Simulation summary

S-for-Ni substitution at the (110) twin boundary of MnP-structure NiSi, solute coverage 1.47 atoms/nm² | r2SCAN | shortest S-Ni distance: 2.24 Å | shortest S-Si distance: 2.25 Å | Bader charge of the S solute: -1.41 e | expansion normal to the boundary, relative to the clean one: 0.09 Å
substitutional S on Al sites at the Σ3 (112)[11̄0] STGB in CsCl-structured NiAl, solute coverage 2.49 atoms/nm² | r2SCAN | shortest S-Ni distance: 2.21 Å | shortest S-Al distance: 2.62 Å | Bader charge of the S solute: -0.95 e | expansion normal to the boundary, relative to the clean one: -0.01 Å